Computed values

CrNi4 in I4/m / PBEsol+DMFT / largest long-lived d-shell local moment in the paramagnetic state 0.895 Bohr magnetons / max. d-shell μ_inst 2.315 Bohr magnetons / effective mass enhancement 1.776
TaAsP in Cm / N12 / mean atomic volume 16.0 Å³ per atom